Simulation summary

r²SCAN+rVV10//rev-vdW-DF2 predicts that BH3* → BH2* + H* on Rh(111) precovered with 7.0 Cl/nm² (periodic surface cell of 1.01 square nanometres) (remark: the same calculation in rev-vdW-DF2 missed its lab check on clean surfaces' barriers; the slab's lower magnetic state isn't used) has a forward barrier Ea,fwd, referenced to the adsorbed reactant of 0.05 eV, an Ea of the reverse step, with the products adsorbed apart as the reference of 0.44 eV and a transition-state energy relative to that on the clean surface, both referenced to the gas phase of 1.35 eV.

rev-vdW-DF2 predicts that SiH on Br-precovered Mo(110) (6.2 Br/nm²) (periodic surface cell of 1.12 square nanometres) has a Bader charge on the adsorbate (net) of -0.23 e, a Δφ on adsorption of 0.02 eV and a highest harmonic vibrational frequency of the adsorbate of 2074 cm⁻¹.